First-principles data

Crystal; Space group; Case; Theory; Remark; Result; experiment
tetragonal Nd₂FeCoO₆; P4/mmm, tetragonal; -; revTPSS; doubtful: the cells may be in different spin or electronic states, so their differences needn't come from the stated change; "electronic density of states near the Fermi level (within about 0.2 eV) 1.254 states/eV per atom; near-E_F spin polarization 65.38 %; largest on-site spin moment 2.942 μ_B"; -
CsAlAsH; P3m1; +1.6% biaxial strain in the (0001) plane; TM; -; volume per atom 25 A^3/atom; -
cubic NiZnC₆N₆; Fm3̄m, cubic; -; HSE; -; volume per atom 20 A^3/atom; -
monoclinic Mg₄Hg₂SeTe₅; Cm, monoclinic; -; r²SCAN; -; volume per atom 33 A^3/atom; -
rhombohedral MnPt₂Zn; R3̄m, rhombohedral; -; r²SCAN; -; ΔH_f -0.6 eV atom⁻¹; -
tetragonal TaAlCo₄Mo₂; P4̄m2, tetragonal; -; GGA-PBEsol; -; theoretical band-gap energy 0.0 eV; -
trigonal In₂AgAu₃Sn₃; P3m1, trigonal; -; r²SCAN; -; volume per atom 24 A^3/atom; -
tetragonal Cs₂FeBrF₆; I4/mmm, tetragonal; ferromagnetic order; mTASK; -; largest on-site spin moment 4.377 μ_B; -
tetragonal CaWMnP₂; I4̄m2, tetragonal; -1% uniaxial strain parallel to [100]; r²SCAN; -; theoretical band-gap energy 0.0 eV; -
Cu2BrI; -; sheet; r²SCAN; doubtful; electron affinity (EA) 3.2 eV; -
tetragonal ScPt₂Zn₂; P4/mmm, tetragonal; -; GGA-PBEsol; -; ΔH_f -0.7 eV atom⁻¹; -
trigonal Sn₂PtS₃Se₃; P3m1, trigonal; -; HSE06+D3; -; "lattice parameter a 3.687 angstrom; unit-cell edge length c 17.74 angstrom; crystallographic density D_x 6.088 g/cm³; nearest-neighbor distance averaged over all atoms 2.548 angstrom; minimum first-shell distance around Se 2.480 angstrom; longest center-to-vertex distance in the Se coordination polyhedron 2.664 angstrom"; -
orthorhombic Ag₅Pt₄Ni; Pmmm, orthorhombic; -; HSEsol; -; "electronic density of states near the Fermi level (within about 0.2 eV) 0.296 states/eV per atom; near-E_F spin polarization -1.82 %; largest on-site spin moment 0.963 μ_B"; -
orthorhombic Pb₂ZrTiO₆; Pmm2, orthorhombic; -; GGA-PBEsol; -; ΔH_f -2.5 eV atom⁻¹; -
tetragonal WFe₂Ni; P4/mmm, tetragonal; biaxial ε_∥ = +0.8%, (001) plane; GGA-PBEsol; -; net magnetic moment μ 0.4 μB/atom; -
LuHgSn2; P4/nmm; -; GGA-PBEsol; -; "electronic density of states near the Fermi level (within about 0.2 eV) 0.440 states/eV per atom; shear modulus (VRH average) 28.38 GPa; Young's modulus (Voigt–Reuss–Hill average) 75.01 GPa; elastic stiffness constant C11 94.69 GPa; elastic stiffness constant C12 61.58 GPa; elastic stiffness constant C13 53.79 GPa"; -
monoclinic C₂₂H₁₈B₂; P2₁/c, monoclinic; at 8 GPa; TASK; -; theoretical min. direct gap 2.333 eV; -
trigonal Ta₃Co₇RuAl; P3m1, trigonal; -; GGA-PBEsol; -; volume per atom 12 A^3/atom; -
orthorhombic TaMoAuAl₅; Pmm2, orthorhombic; biaxial ε_∥ = -0.5%, (100) plane; HSE; -; theoretical band-gap energy 0.0 eV; -
orthorhombic HgZn₃Se₂Te₂; Pmm2, orthorhombic; -; TASK; -; effective mass of electrons 0.13 m_0; -
triclinic C₁₆H₂₄Cl₂N₂O₄; P1̄, triclinic; biaxial ε_∥ = +1%, (001) plane; HISS; -; theoretical min. direct gap 2.962 eV; -
rhombohedral Ru₂Co₅; R3̄m, rhombohedral; -; r²SCAN; -; ΔH_f 0.1 eV atom⁻¹; -
monoclinic VPtS₄; Cm, monoclinic; uud spin arrangement; HSE06+D3(BJ); -; largest on-site spin moment 1.120 μ_B; -
rhombohedral CdSc₂SnO₆; R3, rhombohedral; -; r²SCAN; -; volume per atom 12 A^3/atom; -
orthorhombic LaNi; Cmcm, orthorhombic; -; PBEsol+DMFT; -; theoretical band-gap energy 0.0 eV; band gap = 0 eV (a metal, no gap)
monoclinic SrPdIn₃Ga; Cm, monoclinic; -1.5% uniaxial strain parallel to [010]; PET-OMAD-S (machine-learned potential); -; "E(ε) − E(0) 0.804 meV per atom; applied uniaxial stress (σ > 0 for tension) -0.766 GPa"; -
cubic Pb₂HfNbO₆; Fm3̄m, cubic; -; GGA-PBEsol; -; ΔH_f -2.3 eV atom⁻¹; -
monoclinic Hf₂PtS₄Se₂; Cm, monoclinic; -; rev-vdW-DF2; -; "crystallographic density D_x 7.166 g/cm³; nearest-neighbor distance averaged over all atoms 2.503 angstrom; lattice parameter a 18.11 angstrom; b 3.647 angstrom; unit-cell edge length c 5.883 angstrom; ∠(a, c) of the conventional cell 91.05 degrees"; -
monoclinic C₄H₈N₂Se₄; C2/m, monoclinic; -; HSE06+D3(BJ); -; theoretical min. direct gap 1.176 eV; -
monoclinic Cd₃Zn₃SeTe₅; P2/m, monoclinic; at 1.5 GPa; PBEsol+D3(BJ); -; electronic density of states near the Fermi level (within about 0.4 eV) 0.368 states/eV per atom; -
cubic Ca₂ScAsO₆; Fm3̄m, cubic; -; MS-PBEl; -; directionally averaged hole effective mass (harmonic mean) 1.213 m_0; -
orthorhombic Zr₃AlSe; Cmcm, orthorhombic; -; HSE; -; volume per atom 21 A^3/atom; -